| crystal | space group | functional | density of states within about 0.4 eV of the Fermi energy [states/eV per atom] |
|---|---|---|---|
| Sn₂WTaS₈ | P3m1, trigonal | HSE06+D3(BJ) | 0.164 |